CuZr [Cm, no. 8]
functional: PBEsol
smallest separation between any copper atom and another atom: 2.516 Å